RPBE//rev-vdW-DF2 run on reaction Hf(MeCp)N* + H* → HfN* + MeCpH* on Hf/N-terminated HfN(100), MeCpH: 1-methylcyclopentadiene (remark: this method puts whole depositions too far uphill) finished: energy of reaction with all species adsorbed separately = 1.45 eV
PBE0-D3(BJ) on r²SCAN+rVV10 geometries run on CaMgSi2O6 glass, one Ar atom, lowest-energy site in one cell, centered 2.84 Å from the nearest atom of the pristine glass, shortest contact Ar–O 2.93 Å (remark: not checked against measurements; a learned potential made the glass) finished: ΔE_sol (free gas → dissolved state, negative if exothermic) = -0.13 eV
r²SCAN+rVV10 run on hydroxylated α-Al2O3(0001) (15.3 bridging OH/nm²), gain peak (mostly the antisymmetric C-H stretch of CH3 bonded to C) in the infrared difference spectrum (after less before, reacting groups only, field normal to the surface, 20 cm-1 line width) of the step O-H* + Si(nPr)Cl3 → O-Si(nPr)Cl2* + HCl, 1.4 nm² surface cell (remark: such values missed their lab check in r2SCAN+rVV10; the product may have lower forms) finished: wave number (harmonic) = 3055 cm^-1
r²SCAN+rVV10//rev-vdW-DF2 run on splitting of surface-bound CoCl2 into surface-bound CoCl and Cl on the Co/Si-terminated (100) face of CoSi already carrying 5.1 adsorbed iodine atoms per square nanometer, supercell area of 1.17 nm² (remark: the same calculation in rev-vdW-DF2 missed its lab check on clean surfaces' barriers; the layer rearranges into a higher form than its reference, and a lower one may exist; the search may have missed a lower arrangement of the layer; the slab's lower magnetic state isn't used) finished: transition-state energy relative to the gas-phase reactant = -0.75 eV, coverage-induced shift of the transition-state energy from its clean-surface value, both relative to the gas phase = 1.93 eV
r²SCAN+rVV10 run on α-cristobalite SiO2(101) with 4.9 single silanols per nm², band of the Mo-H stretch of MoH bonded to two N and O (one mode per cell) at the reacting site after the step O-Mo(NMe2)3* → O-MoH(NMe2)2* + MeN=CH2 (earlier: Mo(NMe2)4 binds at O-H and loses NMe2 as HNMe2), 1.6 nm² cell (remark: the product may have lower forms) finished: mean bond distance of the stretching bonds = 1.724 Å, interatomic force constant along the bond axis, from the Cartesian Hessian = 11.9 eV/Å²
rev-vdW-DF2 run on CH3 adsorbed on Ru/Si-terminated CsCl-type RuSi(110) precovered with 16.5 Ru per nm², 0.97 nm² cell (remark: the program warned about an electronic state) finished: d(C_ads–Ru_surf), shortest = 2.10 Å, d(H_ads–Ru_surf), shortest = 1.90 Å, max. C-H bond length (adsorbate) = 1.17 Å
r²SCAN with semicore states run on In-Ga-Zn oxide (amorphous, 4:1:1 metal atomic ratio), O atom (bonded to 3 In at 2.08 to 2.13 Å), quenched sample no. 6, free of defects (remark: such values missed their lab check; a learned potential made the glass) finished: nuclear quadrupole coupling constant C_Q of ¹⁷O = 4.78 MHz
RPBE//rev-vdW-DF2 run on HCHO* dissociation to CH2* + O* on F/Mo(110) with 10.7 F atoms/nm², supercell area of 1.12 nm² (remark: the layer has a lower arrangement that the search missed; the layer rearranges into a higher form than its reference, and a lower one may exist; any barrier to entering the layer is left out) finished: transition-state energy relative to the gas-phase reactant = -0.75 eV
PBEsol on HSE06 geometries run on wurtzite gallium(III) nitride, Be(Ga)-Zn(Ga) pair, charge -1, spin 1/2, about C1 symmetry, nucleus: N with 1 Be at 1.81 Å, 2 Ga at 1.95 to 1.96 Å and 1 Zn at 2.30 Å, with the most spin finished: a_iso(¹⁴N) = 12.4 MHz, axial part b of the ¹⁴N hyperfine interaction (A∥ = a_iso + 2b) = 20.2 MHz, ¹⁴N nuclear quadrupole coupling constant = 2.76 MHz, local spin population from Voronoi analysis = 0.436 electrons
TASK on r²SCAN+rVV10 geometries run on shorted capacitor of tetragonal (P4mm) PbZr0.5Ti0.5O3 (001) between Ru(0001) electrodes, 11 cation planes thick, ending in (Zr,Ti)O2, ordered alloy, hcp Ru strained to fit the film, abrupt single-domain model (remark: not checked against measurements) finished: electric field across the film thickness (negative when opposing the polarisation) = -1.6 MV/cm
rev-vdW-DF2 run on the reaction Al(CH3)3* → Al(CH3)2* + CH3* on Ru(10-15) precovered with 1.8 acac per nm², 1.69 nm² cell, acac: acetylacetonate finished: Al–C distance in the transition state, breaking bond = 2.69 Å, abs(ν_imag) at the TS, rigid slab = 96 cm^-1, transition-state net Bader charge of the adsorbate = 0.65 e, zero-point energy correction to the forward activation energy = -0.01 eV
r²SCAN+rVV10 run on clean AlN(10-10) surface, etch step *AlBr + HBr(g) → *AlBr-Br + H (on 1 N), where Br is shared with Al (HBr splitting its H-Br bond; once the site has reacted with 1 HBr), cell area 0.93 nm² finished: E_HOMO − E_vac of the slab before reaction = -6.24 eV, vacuum-aligned LUMO level of the starting slab = -3.27 eV
r²SCAN+rVV10 run on fluorinated anatase TiO2(101), with 5.2 terminal F and 5.2 bridging F per nm², after adsorbing 3.4 HF per nm², 1.16 nm² supercell (remark: a rebuilt layer, which a real surface needn't reach; from a provisional projection) finished: mean ICOHP of the intact back bonds to F, O before the modification (lifted surface Ti bonded to 3 F of the added atoms) = -3.52 eV, mean ICOHP of the intact back bonds to F, O after the modification (lifted surface Ti bonded to 3 F of the added atoms) = -2.32 eV
DD-RSH-CAM run on zincblende gallium antimonide, Nb(Ga) finished: dNN(Nb–Sb) at q = 0 = 2.71 Å, Δr(Nb) from the lattice site, q = 0 = 0.14 Å, dNN(Nb–Ga) at q = -1 = 2.83 Å, Δr(Nb) from the lattice site, q = -1 = 2.48 Å
ωB97M-V//ωB97X-D3(BJ) run on metathesis reaction WO(CH3)2F2 + Al(CH3)3 → WO(CH3)3F + Al(CH3)2F in the gas phase (remark: not checked against measurements) finished: 298 K enthalpy of the transition structure for elementary step 2 of 2 on the singlet PES relative to infinitely separated reactants = -77.4 kJ/mol
r²SCAN run on amorphous In-Zn oxide (In:Zn = 1:2), O atom (bonded to 2 In and 2 Zn; 2.99 Å from the defect) at interstitial H (charge -1; as a hydroxyl; nearest metals Zn at 2.5 Å, In at 2.8 Å, Zn at 2.9 Å, Zn at 3.1 Å and In at 3.1 Å) (remark: not checked against measurements; a learned potential made the glass; it may ionize in a larger cell; metals trap two of the electrons, and in HSE06 such forms are almost never as stable as charge +1; without the cell's charged background, about 0.2 eV higher per unit of positive charge; with the core hole its sign may differ) finished: ΔEB(O 1s, initial state) with respect to the pristine-film O average = 0.22 eV, initial-state chemical shift of the O 1s XPS binding energy from the same atom's defect-free value = 0.10 eV
HISS run on magnesium on the gallium site near the Al2O3/GaN(0001) interface, 6.2 Å deep in GaN, interface 1, Ga-face (0001) GaN/Al2O3 (remark: one site in one model; the same calculation in HSE06 missed its lab check) finished: energy of the 0/-1 transition level relative to the valence-band edge of GaN = 0.43 eV
r²SCAN+rVV10 run on clean beta-phase Si3N4(0001) substrate after WCl5 adsorption, molecular adsorbate, areal density 0.67 nm⁻² (remark: partly dissociated, with a bond stretched by over 18%; the surface is metastable, as it has a lower form) finished: Bader charge on the adsorbate (net, positive for electron loss) = -0.59 e, vacuum level shift ΔE_vac due to adsorption = -0.38 eV, adsorbate magnetic moment, Hirshfeld spin analysis, magnitude = 1.05 μ_B
r²SCAN+rVV10 run on noncentrosymmetric orthorhombic Pca2₁ polymorph of ZrO2, (011) film, -3% biaxial strain, homogeneous switching with exchange of the polar and spacer layers finished: volume per cation site (TS) = 33.03 Å³, calculated band gap (at the transition state) = 4.50 eV
DD-r²SCAN run on hexagonal La2O3 (P-3m1), N on O's site, net spin 0 μB at charge +7 and 1 μB at charge +6, in a metastable form at charge +7 (remark: it has rearranged away from the named sites; a lower electronic state was found; one charge is never the lowest (negative U); an unsure charge correction; the host also self-traps holes; such values missed their lab check) finished: vertical hole photoionization energy of the defect in charge state +7 = 2.06 eV
r²SCAN run on In-Ga-Zn oxide (amorphous, 2:1:3 metal atomic ratio), O atom (bonded to 3 In and 1 Zn; 3.28 Å from the defect) at interstitial H (charge +1; as a hydroxyl; nearest metals Zn at 2.4 Å, Zn at 2.4 Å, In at 2.5 Å, In at 2.6 Å and In at 2.7 Å) (remark: such values missed their lab check; a learned potential made the glass) finished: nuclear quadrupole coupling constant C_Q of ¹⁷O = 1.12 MHz, EFG tensor asymmetry = 0.74
r²SCAN ΔSCF on HSE06 geometries run on all-amorphous HfO2-on-InGaZn4O7 stack, Hf atom (bonded to 5 O at 1.98 to 2.05 Å; 2.9 Å from the defect's centre; 1.2 Å into the amorphous HfO2 from the interface) at an O vacancy with added 2 H (charge +4; 1.0 Å into the amorphous InGaZn4O7 from the interface) in a stack (remark: atoms' shifts narrowly missed their lab check; one small model of the interface; includes a wider rearrangement of the stack; the passivant doesn't stay bonded at the defect; the frozen core made Hf's shifts 21% too large in test molecules) finished: Hf 4f chemical shift from the average binding energy in the bulk-like region of the amorphous HfO2 in the absence of the defect = 0.17 eV
ωB97M-V//r²SCAN+rVV10 run on bulk SnF4 (I4/mmm), etch reaction SnF4(s) + 4 CH3OH(g) → Sn(OCH3)4(g) + 4 HF(g) (remark: only r2SCAN+rVV10 has a lab check's verdict) finished: total reaction energy per atom removed = 3.14 eV
rev-vdW-DF2 run on the reaction Ir(EtCp)(chd)* → Ir(cyclo[CH2CHCHCHCHCH])(EtCp)* + H* on Ir(111) precovered with 5.6 CO per nm², 1.61 nm² cell, chd: 1,3-cyclohexadiene (remark: this method missed its lab check on clean surfaces' barriers) finished: barrier height from the adsorbed reactant to the transition state = 0.58 eV, coverage-induced shift of the transition-state energy from its clean-surface value, both relative to the gas phase = 0.14 eV
HSE06 run on ZnInGaO4 (R3m), Ba on Zn's site finished: full width at half maximum of the emission band at 300 K for electron capture at charge +1 = 0.60 eV
rev-vdW-DF2 run on Ti(CH3)Cl3 + AlCl3 → Ti(CH3)Cl2 + AlCl4 reaction with all species adsorbed on Al-terminated Al3Ti(110) (remark: this method missed its lab check; further bonds break past the saddle) finished: activation energy relative to the separately adsorbed reactants = 0.83 eV
PBEsol run on antipolar orthorhombic (Pbca) ZrO2 doped with 6.25 cat.% In, charge-compensated by oxygen vacancies on 1.56% of the O sites, film constrained in plane to the (111) net of the polar phase, biaxially strained by 0%, own lowest-energy orientation, alloy modeled by one Zr30In2O63 SQS (remark: not checked against measurements) finished: shortest pseudocubic lattice parameter = 5.035 Å, pseudocubic lattice parameter bpc, with apc ≤ bpc ≤ cpc = 5.101 Å, longest pseudocubic lattice constant = 5.248 Å
PBEsol ΔSCF on r²SCAN+rVV10 geometries run on clean MgO(100), surface Mg atom (bonded to 5 O, and to F of the adsorbate; 2.2 Å below the adsorbate-free surface's top heavy atom; one of 2 alike) beside reacted hexafluorobutadiene (split into C4F5 (on Mg and O) and F (on Mg)), adsorbate coverage of 0.71 per nm² (remark: its lab check passed, but had no case like this; its calibration, in a metal, may not carry over; other products may be lower) finished: binding energy Eb of the magnesium 2p3/2 level with respect to the vacuum level of the surface without adsorbates (calibrated to one measured line) = 53.38 eV
r²SCAN-D4/SMD//B3LYP-D4 run on splitting of Si(CH3)2(NH2)-NHSiH3 (model cluster for SiCN) at its Si–N bond by aqueous HF with two etchant molecules taking part, 3 additional explicit water molecules, 1 M preassociated etchant, associative pathway (remark: this method missed its lab check) finished: ΔG of the product complex vs. separated reactants (25 °C) = -78.7 kJ/mol
r²SCAN with a full core hole run on amorphous In-Zn oxide (In:Zn = 1:1), O atom (neighbours In at 2.06 Å (which has 5 O), In at 2.08 Å (5 O), In at 2.36 Å (6 O), In at 2.51 Å (6 O)), defect-free, quenched sample 5, 1 eV broadening, energy scale calibrated to ZnO's measured peak (remark: not checked against measurements; a learned potential made the glass) finished: X-ray absorption cross-section σ at O K-edge peak 1 of 3 = 1.14 Mb, absolute height of the 2nd of 3 peaks in the oxygen K-edge absorption spectrum = 0.65 Mb, O K-edge absorption cross section at the 3rd of 3 peaks = 0.72 Mb
r²SCAN+rVV10//rev-vdW-DF2 run on atomic Si adsorbed on Si-terminated tetragonal WSi2(112) precovered with 12.1 O per nm², supercell area of 1.24 nm² (remark: the same calculation in rev-vdW-DF2 missed its lab check on clean surfaces; the surface itself rearranges; the layer rearranges into a higher form than its reference, and a lower one may exist; may include a further rebuilding of the surface) finished: formation energy ΔEf with respect to gaseous SiH4 and H2 = 0.12 eV, coverage-induced change in adsorption energy from the clean surface (positive if weaker) = 0.18 eV
HSE06 run on cubic boron nitride, Mg(B)-H(i) pair, charge -1, spin 1/2, about C3v symmetry, nucleus: N with 4 B at 1.54 to 1.57 Å, 3.17 Å from the atom with the most spin, mean of 3 alike (remark: this charge is never the stable one) finished: a_iso(¹⁴N) = 6.00 MHz, axial part b of the ¹⁴N hyperfine interaction (A∥ = a_iso + 2b) = 0.54 MHz, ¹⁴N nuclear quadrupole coupling constant = -0.53 MHz, asymmetry parameter of the electric-field-gradient (EFG) tensor = 0.08, local spin population from Voronoi analysis = 0.009 electrons, Ns↑ − Ns↓ in the atom's PAW sphere = 0.002 electrons